Computed values

Q: What does r²SCAN+rVV10 give for the band of the symmetric Mo-Cl stretch of Cl bonded to Mo (one mode per cell) at the reacting site before the step O-MoCl4* + BEt3 → O-MoEtCl3* + BEt2Cl (earlier: MoCl5 binds at O-H and loses Cl as HCl) on OH-terminated α-cristobalite SiO2(101) with 4.9 single Si-OH groups per nm² (1.6 nm² cell) (remark: such values missed their lab check in r2SCAN+rVV10; less sure, as it couples to atoms that were held)?
A: The ω_harm is 401 cm-1 and the ω_harm (D in place of H) is 402 cm-1.

Task: estimate the rev-vdW-DF2 result for the band of the symmetric Ge-H stretch of GeH2 bonded to two Ge (one mode per cell) at the reacting site after the step Ge2H6(g) → Ge2H5* + H* (at the two atoms of one dimer (bare Ge and bare Ge)) on bare silicon (001) surface with a 2×1 reconstruction (2.4 nm² cell) (remark: the product may have lower forms).
Answer: ω_harm 2007 cm-1

Task: estimate the DFT (PBEsol) result for the band of the bend of OH bonded to two Hf (the 2nd highest in wavenumber of 4 such; one mode per cell) at the reacting site after the step O-H* + MoO2Cl2 → O-MoO2Cl* + HCl on amorphous HfO2 with 6.7 OH per nm² (1.2 nm² cell) (remark: such values missed their lab check in r2SCAN+rVV10; one small patch, and a learned potential made the glass; the product may have lower forms).
Answer: ω_harm 788 cm-1

Task: estimate the rev-vdW-DF2 result for the band of the Hf-N stretch of NH2 bonded to Hf (one mode per cell) at the reacting site before the step N-HfCl2(NH2)* + NH3 → N-HfCl(NH2)2* + HCl (earlier: HfCl4 binds at N-H and loses Cl as HCl, then NH3 replaces the grafted group's Cl with NH2, releasing HCl) on β-Si3N4(0001) with 6.0 NH2/nm² and 6.0 NH/nm² (1.5 nm² cell) (remark: such values missed their lab check in r2SCAN+rVV10; less sure, as it couples to atoms that were held).
Answer: ω_harm 491 cm-1